InAl7N5AsP2 (Pm), -1% axial strain in the [010] direction
functional: r2SCAN meta-GGA
first-shell P bond distance (max.): 2.397 angstrom